DFT results

[vdW-DF-C09] tetragonal Al2LaSnZn (I4mm, #107): formation energy = -0.38 eV per atom
[PET-OMat-S (machine-learned potential)] cubic Lu2NiS4 (Fd-3m, #227) (remark: not the ground state): lowest zone-centre optic mode frequency (negative when imaginary) = 44.15 cm-1
[HSE06 hybrid DFT] Ba2PbS3 (P-3m1), P-3m1 order with 17% unlike pairs: average volume per atom = 30.6 Å3/atom
[EAM (force field)] monoclinic Al4CoCu2 (C2/m, #12) (remark: doubtful: it relaxed to a cell whose proportions differ from the given one's by over 8%): arithmetic mean of the Voigt and Reuss shear moduli = 35.93 GPa, Hill Young's modulus EH = 96.13 GPa, Hill-averaged Poisson ratio = 0.338, aggregate compressional wave velocity VP = 5.541 km/s, polycrystalline transverse sound velocity = 2.742 km/s, Debye temperature from elastic constants = 375.0 K